DFT results

Calculations on the second transition state in the aqueous cleavage of the Si-N bond of Si(OPO(OH)2)(OH)2-NHSiH3 (a cluster model of nitride in phosphoric acid) by OH⁻ (3 further explicit waters, etchant at 1 mol/L, associative path; at this point: Si-N breaks) with ωB97M-V/SMD//B3LYP-D4 yield a Si-N Wiberg bond order (bond to the leaving group) of 0.17, a charge of the central Si in Knizia's intrinsic atomic orbital scheme of 1.89 e and an IAO atomic charge on the departing N atom of -0.98 e.
Calculations on Au_Ta in a-Ta$_2$N (mean over sites) with r2SCAN (remark: not checked against measurements; a learned potential made the glass) yield an E$_{sub}$ with μ_Au and μ_Ta set to the bulk elements of 2.21 eV.
Calculations on a Si dangling bond (backed by two Ge and one O) near the interface of HfO2/SiO2 on Si0.75Ge0.25(001) strained to Si (0.4 Å into the Si0.75Ge0.25 from interface 4, the lower (001) face of Si0.75Ge0.25 against SiO2, total charge 0, reaction: among the atoms of Si-H + HCl, a step that breaks Si-H, O-H and Hf-Cl and forms Si-Cl and H-H) with r2SCAN+rVV10 + transition-state theory with a kT/h prefactor (remark: one path at one site in one model; a more direct path may be much lower; the products have a lower arrangement; not checked against measurements) yield a common logarithm of the zero-point-corrected back-reaction rate in s⁻¹ at 125 °C of 1.5 and a common logarithm of the zero-point-corrected back-reaction rate in s⁻¹ at 400 °C of 6.4.
With r2SCAN, we obtain for a nearest-neighbor H$_{i}$–O$_{i}$ pair in HZO (Pc, monoclinic) (polar orthorhombic phase, Hf and Zr in alternate (001) planes, charge -3, C1 symmetry, atom: the defect's H, with 2 Zr, 1 Hf and 5 O as neighbours) an ω$_E$ (stiffest axis, all other atoms clamped) of 1632 cm^-1, an Einstein-oscillator wavenumber ν̃_E for one atom vibrating along its second-stiffest axis in an otherwise rigid lattice of 1219 cm^-1 and an Einstein wavenumber along the softest principal axis (all other atoms fixed) of 963 cm^-1.
With PBEsol, we obtain for rutile TiO$_2$ with 1 Ti replaced by Ge in a supercell of 16 formula units (stress-free, space group Fmmm, the ideal rutile cell's axes a ≤ b, single domain at 0 K and fixed strain) (remark: the same calculation in r2SCAN+rVV10 missed its lab check; a very soft mode makes the permittivity uncertain along one axis; functionals disagree over twofold along one direction; undoped rutile TiO2 comes out much too soft) an average total (electronic + ionic) dielectric constant of 426, an a-axis static dielectric constant of 258, a static permittivity ε$_b$ of 258 and a static dielectric constant along c of 760.
Calculations on an O atom (bonded to 3 In at 2.06 to 2.16 Å) in a-In$_2$O$_3$ (defect-free, quenched sample 4) with r2SCAN with semicore states (remark: such values missed their lab check; a learned potential made the glass) yield a C_Q(¹⁷O) of 4.37 MHz.
Calculations on the gas-phase oxidative addition Pt(CH3)2(cod) + NH3 → PtH(CH3)2(NH2)(cod) (cod: 1,5-cyclooctadiene) with ωB97M-V//ωB97X-D3(BJ) (remark: this method missed its lab check on activation energies) yield a ΔH‡ (298 K, singlet path, vs. separated reactants) of 198.0 kJ/mol.
With r2SCAN+rVV10//rev-vdW-DF2, we obtain for Ta(NH)I* → Ta(HI)N* on the N-terminated ε-TaN(10$\bar{1}$1) surface (remark: the same calculation in rev-vdW-DF2 missed its lab check; only an estimate, as no saddle converged) a transition-state energy relative to the adsorbed reactant of 2.69 eV.